DFT results

monoclinic Al3YN4 (Cm), Re_{Al}, chemically ordered alloy, 2a site, 4 N neighbors, mean bond length 1.96 Å by HSE06 → distance from the Re atom to its nearest neighbour, N (charge +1) 1.93 Å, displacement of the Re atom from the lattice site (charge +1) 0.21 Å, distance from the Re atom to its nearest neighbour, N (charge 0) 1.92 Å, displacement of the Re atom from the lattice site (charge 0) 0.54 Å, distance from the Re atom to its nearest neighbour, N (charge -1) 1.92 Å, displacement of the Re atom from the lattice site (charge -1) 0.63 Å